First-principles data

Within DFT (r2SCAN), trigonal Cr2Sc4O9 in P-3c1 (temperature: 300) (remark: without scattering by spins) is found to have a lattice thermal conductivity in its best direction at 300 K by the Boltzmann equation in r2SCAN of 13.99 W/(m K), a mean lattice thermal conductivity with one isotope of each element at 300 K by the Boltzmann equation in r2SCAN of 13.74 W/(m K), a lattice thermal conductivity along a at 300 K by the Boltzmann equation in r2SCAN of 13.46 W/(m K), a lattice thermal conductivity along b at 300 K by the Boltzmann equation in r2SCAN of 13.46 W/(m K) and a lattice thermal conductivity along c at 300 K by the Boltzmann equation in r2SCAN of 13.99 W/(m K).

TiSiO4 in I41/amd was studied in DFT (r2SCAN), where its lattice thermal conductivity in its best direction at 300 K by the Boltzmann equation in r2SCAN equals 9.44 W/(m K).

Within DFT (r2SCAN), monoclinic Al3YO6 in C2/c is found to have a lattice thermal conductivity in its best direction at 300 K by the Boltzmann equation in r2SCAN of 9.87 W/(m K).

Within r2SCAN+rVV10, tetragonal Cd3Mg2Se5 in I-4m2 is found to have a lattice thermal conductivity in its best direction at 300 K by the Boltzmann equation in r2SCAN of 5.23 W/(m K) and a rise in the lattice thermal conductivity in r2SCAN with dispersion forces at 300 K with one isotope of each element of 2.27 %.

tetragonal HgCu2SiS4 in I-42m (temperature: 300) was studied in DFT (r2SCAN), where its lattice thermal conductivity in its best direction at 300 K by the Boltzmann equation in r2SCAN equals 1.95 W/(m K), its mean lattice thermal conductivity with one isotope of each element at 300 K by the Boltzmann equation in r2SCAN equals 1.65 W/(m K), its share of the heat-carrying phonons' scattering that is by four-phonon collisions at 300 K by the Boltzmann equation in r2SCAN equals 31.4 %, its free path beyond which half of the heat is carried at 300 K by the Boltzmann equation in r2SCAN equals 55.6 nm, its lattice thermal conductivity along a at 300 K by the Boltzmann equation in r2SCAN equals 1.95 W/(m K) and its lattice thermal conductivity along b at 300 K by the Boltzmann equation in r2SCAN equals 1.95 W/(m K).

Within DFT (r2SCAN), ullmannite-type IrBiTe is found to have a lattice thermal conductivity in its best direction at 300 K by the Boltzmann equation in r2SCAN of 12.17 W/(m K).

Within DFT (r2SCAN), orthorhombic ZrHf2N4 in Cmcm is found to have a lattice thermal conductivity in its best direction at 300 K by the Boltzmann equation in r2SCAN of 19.88 W/(m K) and a rise in the lattice thermal conductivity in r2SCAN at 300 K with one isotope of each element of 1.2 %.

monoclinic OsSbSe in P2_1/c was studied in r2SCAN+rVV10, where its lattice thermal conductivity in its best direction at 300 K by the Boltzmann equation in r2SCAN equals 25.88 W/(m K) and its rise in the lattice thermal conductivity in r2SCAN with dispersion forces at 300 K with one isotope of each element equals 3.5 %.

monoclinic InAsO4 in P2_1/c was studied in DFT (r2SCAN), where its lattice thermal conductivity in its best direction at 300 K by the Boltzmann equation in r2SCAN equals 11.64 W/(m K).

Within DFT (r2SCAN), rhombohedral Na2Sb4O11 in R-3c is found to have a lattice thermal conductivity in its best direction at 300 K by the Boltzmann equation in r2SCAN of 5.00 W/(m K).

Cu2ZnSnS4 in Pmn21 was studied in DFT (r2SCAN), where its lattice thermal conductivity in its best direction at 300 K by the Boltzmann equation in r2SCAN equals 9.47 W/(m K).

Within DFT (r2SCAN), monoclinic Ga2Cu2TeS3 in C2 is found to have a lattice thermal conductivity in its best direction at 300 K by the Boltzmann equation in r2SCAN of 8.58 W/(m K).